First-principles data

## a-InGaZnO4, O atom (bonded to 2 Ga and 1 Zn; 3.48 Å from the defect) at an O vacancy holding one H (charge -1; as H on metal; the missing O was bonded to 1 Ga and 2 Zn; nearest metals Ga at 1.8 Å, Zn at 2.1 Å, In at 2.5 Å, Zn at 3.0 Å and Zn at 3.4 Å)
HSE06 on r²SCAN geometries results
remark: such values missed their lab check; a learned potential made the glass; metals trap two of the electrons, and in HSE06 such forms are almost never as stable as charge +1; includes a lasting rearrangement of the glass
¹⁷O NMR quadrupolar coupling parameter C_Q: 5.26 MHz